LiCrPBr (P3m1), +1.5% biaxial strain in the (0001) plane
functional: DFT (PBE)
magnetization M: 0.75 Bohr magnetons per atom

Cu2GaScO4 (P-3m1)
functional: MS2
remark: doubtful: it includes the strain energy of another functional's geometry
enthalpy of formation: -1.83 eV per atom